Simulation summary

SnGeO2 (Cm); HSE06@PBE; computed minimum vertical band gap: 2.680 eV
Pb3S2Se (I4/mmm), +1% uniaxial strain along [001]; PBEsol; volume per atom: 26.8 Å3/atom